Simulation summary

* Ag₅In₂Sn₂ in P1̄, (0 1 0) slab, 10.2 Å film: PBEsol workfunction 4.11 eV
* CdSn₂As₂ in R3̄m, (112̄0) slab, 4.0 Å film: optB88-vdW average DOS within approximately ±0.2 eV of the Fermi level 0.458 states/eV per atom
* Ta₅Co in C2/m: r2SCAN (remark: doubtful: the cells may be in different spin or electronic states, so their differences needn't come from the stated change) average DOS within approximately ±0.2 eV of the Fermi level 0.654 states/eV per atom
* In₂SSeTe in Cm, free-standing 2D crystal, 3 layers: rev-vdW-DF2 average DOS within approximately ±0.2 eV of the Fermi level 0.159 states/eV per atom
* Na₂GaAlO₄ in I4̄: PBEsol formation energy from the elements -2.27 eV atom⁻¹
* Zr3S in Cmcm: HSEsol average DOS within approximately ±0.4 eV of the Fermi level 0.463 states/eV per atom
* YZr₄N₄ in I4/m, (0 0 1) slab, 6.8 Å film: HSE06 calculated E_gap 0.00 eV
* AgCu6 in Immm, (110) surface, 6.3 Å film: HSE06 (remark: doubtful: it includes the strain energy of another functional's geometry) surface formation energy 1.15 J m-2
* MgCu₂O₃ in Pmmn, Sb dopant on a Mg site, 1 in 8: optPBE-vdW average DOS within approximately ±0.4 eV of the Fermi level 0.428 states/eV per atom
* Y₂ScAu₂ in P4/mbm: N12 (remark: doubtful: it includes the strain energy of another functional's geometry) formation energy from the elements -0.56 eV atom⁻¹
* MgZnSi2As4 in Ama2: SevenNet-0 (machine-learned potential) polycrystalline shear modulus in the Voigt-Reuss-Hill approximation 13.55 GPa, Young's modulus (Voigt–Reuss–Hill average) 37.43 GPa, maximum phonon frequency at Γ (simulation cell) 377.6 1/cm, Poisson's ratio (Voigt–Reuss–Hill average) 0.382, longitudinal sound velocity vl (polycrystalline) 4.259 km s⁻¹, vt (polycrystal) 1.863 km s⁻¹
* Ca₃ZnN in Pm3̄m, P dopant on a N site, 1 in 8: r2SCAN cell length a 4.946 angstrom, average nearest-neighbor distance at the 6-coordinate dopant site 2.670 angstrom, relative variation of the volume per atom 4.841 %
* MnFe₂Co₈Ni in Cmm2: MACE-MPA-0 (machine-learned potential) polycrystalline shear modulus in the Voigt-Reuss-Hill approximation 79.95 GPa, Young's modulus (Voigt–Reuss–Hill average) 204.1 GPa, Poisson's ratio (Voigt–Reuss–Hill average) 0.276, longitudinal sound velocity vl (polycrystalline) 5.503 km s⁻¹, vt (polycrystal) 3.059 km s⁻¹, θD from the mean sound velocity 452.2 K
* HfZr₃N₂ in P3̄m1, neutral interstitial Zr, 36-atom cell, from the pure elements: PBEsol formation energy 5.74 eV
* AgCu₃In in P1̄: N12 average DOS within approximately ±0.2 eV of the Fermi level 0.270 states/eV per atom
* CrS₂ in R3m, free-standing 2D crystal, 2 layers: HSE06+D3 calculated lowest direct band-gap energy E_dir 1.425 eV
* Cs2MnF2Cl4 in I4/mmm, (100) surface, 3.4 Å film: r2SCAN electron affinity (EA) 5.00 eV
* W₃CrB₄ in Imm2, (1 0 0) slab, 7.7 Å film: HSE06 (remark: doubtful: it includes the strain energy of another functional's geometry) surface formation energy 4.02 J m-2
* HfRhAl in Pnma, (0 0 1) slab, 11.2 Å film: r2SCAN+SOC workfunction 3.88 eV
* Mg5ZnN4 in Pmmn, S substituting for N (6-fold site), 1 in 16: HSE06 calculated widest band gap in the vicinity of the Fermi level 1.916 eV, calculated HOMO-LUMO gap 0.000 eV
* CuAl2-type Cr₂B, (1 0 1) slab, 11.4 Å film: LDA average DOS within approximately ±0.2 eV of the Fermi level 0.981 states/eV per atom
* Cu2CdSiS4 in Pmn21, Te substituting for S (site 2 of 3), 1 in 16: HSE06 calculated widest band gap in the vicinity of the Fermi level 2.007 eV, calculated HOMO-LUMO gap 2.007 eV [experiment: undoped Cu2CdSiS4 (orthorhombic, Pmn21): band gap = 2.45 eV]
* Co5GeSi4 in P4/m, (110) surface, 9.1 Å film: BEEF-vdW (remark: doubtful: it includes the strain energy of another functional's geometry) surface formation energy 1.51 J m-2
* Co₁₁PbSi₄ in Pm3̄m: r2SCAN (remark: doubtful) orbital moment m_orb of the most strongly magnetic element 0.043 Bohr magnetons
* HfZrAuAg in P4mm, (110) surface, 4.9 Å film: PBEsol calculated E_gap 0.00 eV
* SrNiCu₂ in R3m, neutral vacancy on the Sr sublattice, 32-atom cell, from the pure elements: r2SCAN formation energy 2.72 eV
* YTa7Se4 in C2/m, close pair: vdW-DF2 (remark: doubtful: it includes the strain energy of another functional's geometry) energy of the pair relative to the two isolated defects -0.189 eV
* SrIrSi in P4/nmm: r2SCAN+SOC formation energy from the elements -0.81 eV atom⁻¹
* Ca4BiTe2Br in Cccm: r2SCAN harmonic mean of the directional hole effective masses 0.326 m0, optical transition energy (median) 4.619 eV
* Ce3CoAlS7 in P63: PBEsol cell length a 9.482 angstrom, unit-cell edge length c 6.193 angstrom
* La7Rh3 in P63mc, Co substituting for Rh, 1 in 12: PET-OMat-S (machine-learned potential) ΔE_sub 1.44 eV
* ZnBi₂F₁₂, neutral vacancy on the F sublattice (site 3 of 6) in a sheet, 30-atom cell, from the pure elements: HSE06 (remark: doubtful: it includes the strain energy of another functional's geometry) formation energy 2.06 eV